First-principles data

## Mn-Ni compound Mn₂Ni (space group Immm)
r2SCAN meta-GGA results
transport spin polarization (negative if minority spins dominate): 0.00 %
lowest intraband plasma frequency over all polarization directions: 3.98 eV
highest Drude plasma frequency along any direction: 5.14 eV
electron mean free path–resistivity product λρ_0: 10.6 10⁻¹⁶ Ω m²
ρλ figure of merit along the optimum axis: 8.4 10⁻¹⁶ Ω m²
ρλ along the worst axis: 15.6 10⁻¹⁶ Ω m²

## cerium tungsten carbide Ce₂WC₂ (space group P4₂/mnm)
r2SCAN meta-GGA results
density: 9.65 g/cc
energy relative to the most stable decomposition products: -36 meV atom⁻¹
atomisation energy per atom: 6.57 eV/atom
density of states at the Fermi energy: 1.00 per eV per atom